Simulation summary

The (10-13) face of rocksaline MgMoN2 was studied in r2SCAN, where its surface energy σ equals 2.78 J/m^2.